r2SCAN run on Cu5ScO4 (Pmma) finished: net spin moment = 0.00 μB/atom